Simulation summary

[r2SCAN with HSE06 band edges] cubic scandium oxide (space group Ia-3, #206), Co_i (remark: a lower state may be missing; less sure for a partly filled d or f shell; a charge may not be stable; an unsure finite-size correction; the carriers may be the host's own; the host's gap may be too narrow): (3+/4+) CTL above the VBM = 0.04 eV, (3+/4+) CTL below the CBM = 5.65 eV
[PBEsol on HSE06 geometries] Al2O3 on (0001) Al0.25Ga0.75N, interstitial H (charge -1; 4.8 Å into the Al0.25Ga0.75N from the interface at the N face (000-1) of Al0.25Ga0.75N; nearest its centre are H at 0.0 Å, Al at 1.7 Å and Ga at 1.8 Å) in a stack (remark: atoms' shifts narrowly missed their lab check; one small model of the interface; the glass has partly ordered): initial-state contribution to the defect-induced Al 2p binding-energy shift of an atom 1.7 Å from the defect's center = -0.55 eV, initial-state contribution to the defect-induced Ga 2p binding-energy shift of an atom 1.8 Å from the defect's center = -0.66 eV, initial-state contribution to the defect-induced Ga 2p binding-energy shift of an atom 1.9 Å from the defect's center = -0.65 eV, initial-state ΔBE(N 1s) due to the defect (single atom, 3rd highest ΔBE of 3 site types 2.3 Å from defect center) = -0.72 eV, defect-induced initial-state N 1s binding-energy shift for one atom 2.3 Å from the defect center (2nd highest value among 3 site types at that distance) = -0.56 eV, initial-state N 1s binding-energy shift caused by the defect (mean over 2 atoms 2.3 Å from the defect's centre, the highest in value of 3 sorts there) = -0.47 eV
[HSE06 ΔSCF on r2SCAN+rVV10 geometries] hydroxylated monoclinic ZrO2(001), with 7.5 bridging OH per nm², C atom (in C12H29N3Ta; bonded to 3 H and C; one of 7 alike) of the adsorbed product of the step O-H* + Ta(NtBu)(NEt2)3 → O-Ta(NtBu)(NEt2)2* + HNEt2, coverage 0.93 per nm² (remark: not checked against measurements; the product may have lower forms): core-level C 1s binding-energy shift (relative to C bonded to 3 H and C in gaseous Ta(NtBu)(NEt2)3, C-C 1.53 Å) = -0.28 eV
[HSE06] wurtzite GaN (space group P63mc), Fe on Ga's site next to P on N's site, charge +1, spin 2, about C3v symmetry, nucleus: Fe with 3 N at 1.91 Å and 1 P at 2.22 Å, part of the defect and with the most spin (remark: transition-metal guests' couplings missed their lab check; may be spin-contaminated; the orbital term is left out, and may be large): ⁵⁷Fe hyperfine coupling constant A_1 (principal values A_1, A_2, A_3 in order of increasing magnitude) = -7.70 MHz, principal value of A(⁵⁷Fe) with the middle absolute value = -7.70 MHz, largest-magnitude principal value of the ⁵⁷Fe hyperfine tensor = -16.8 MHz, core-polarization contribution to the ⁵⁷Fe isotropic hyperfine coupling constant = -30.0 MHz
[RPBE//r2SCAN+rVV10] fivefold site of GaF3(01-12), ligand transfer F* + SiHCl(CH3)2 → H* + SiFCl(CH3)2, which hands H to a top Ga atom (originally bonded to 5 F), in-plane supercell area: 2.01 nm2 (remark: not checked against measurements): E_ads before reaction (negative = bound) = -0.12 eV, ΔE_rxn (separated reactants → separated products) = -0.38 eV, reaction energy before product desorption, relative to the separated reactants = 0.51 eV, E_des(product) = -0.88 eV
[r2SCAN+rVV10 on rev-vdW-DF2 geometries] pristine Ru(10-10), ordered monolayer of the phosphonic acid C12H27O3P (R-PO(OH)2 → RPO3H* + ½ H2, R = dodecyl), molecular coverage 3.49 nm⁻², 2 per periodic cell (remark: this kind of calculation missed its lab check; such changes were mostly too negative): work function change upon coating = -1.21 eV
[r2SCAN ΔSCF on r2SCAN+rVV10 geometries] monoclinic HfO2 (-111) surface after fluorination (18.3 × 10¹⁴ F atoms/cm²), surface Hf atom (bonded to 4 F and 4 O; 2.2 Å below the adsorbate-free surface's top heavy atom; one of 2 alike) beside intact adsorbed benzotriazole, adsorbate coverage of 0.76 per nm² (remark: its lab check passed, but had no case like this; the surface is metastable, as it has a lower form; its calibration, in a metal, may not carry over; a bond of the surface opens; less sure for a transition metal in a compound): Hf 4f7/2 core ionization energy (relative to the vacuum level of the surface with no adsorbate, calibrated using one experimental peak) = 24.70 eV
[rev-vdW-DF2] CH3O adsorbed on Mo(110) precovered with 5.3 I per nm², 1.12 nm² cell (remark: the layer rearranges into a higher form than its reference, and a lower one may exist): total net Bader charge summed over the adsorbate atoms = -0.62 e, change in surface work function after adsorption = -0.23 eV, highest harmonic vibrational frequency of the adsorbate = 3013 cm-1
[LAK on r2SCAN geometries] a-InGaZnO4 model prepared by cooling at 3 K/ps, O atom (bonded to 1 In and 3 Zn; 2.66 Å from the defect) at interstitial H (charge +1; as a hydroxyl; nearest metals Ga at 2.4 Å, Zn at 2.5 Å, In at 2.6 Å, In at 3.1 Å and Zn at 3.1 Å) (remark: such values missed their lab check; a learned potential made the glass): nuclear quadrupole coupling constant C_Q of ¹⁷O = 3.00 MHz
[r2SCAN+rVV10] one Pb atom on free-standing monolayer 1T-HfSe2 with one Se vacancy in the upper face, where it lands from below (remark: this method missed its lab check): height relative to the layer mid-plane (negative below) = -3.22 angstrom
[r2SCAN] substitutional tin (Sn_Ga) near the interface in an amorphous HfO2-on-InGa3Zn2O8 stack, both layers amorphous, 1.4 Å into the amorphous InGa3Zn2O8 from interface 1, at a site bonded to 5 O, Fermi level at the VBM of amorphous InGa3Zn2O8, against grey Sn and α-Ga (remark: one site in one model; includes a wider rearrangement of the stack; a lower state of another sort isn't counted; not converged with the cell's size; not checked against measurements): formation energy, charge state +1 = -0.89 eV
[collision-limit rate theory on CCSD(T)//ωB97X-D3(BJ)] the gas-phase ligand exchange CuI + Al(C2H5)3 → Cu(C2H5) + Al(C2H5)2I (remark: not checked against measurements; no saddle was found, and the real rate may be far lower; the pair may be trapped as a complex): base-10 logarithm of an upper limit to the limiting high-pressure rate constant k_∞ in cm³ molecule⁻¹ s⁻¹ at 100 °C = -10.6, base-10 logarithm of an upper limit to the limiting high-pressure rate constant k_∞ in cm³ molecule⁻¹ s⁻¹ at 200 °C = -10.2, base-10 logarithm of an upper limit to the limiting high-pressure rate constant k_∞ in cm³ molecule⁻¹ s⁻¹ at 300 °C = -10.0, base-10 logarithm of an upper limit to the limiting high-pressure rate constant k_∞ in cm³ molecule⁻¹ s⁻¹ at 400 °C = -9.8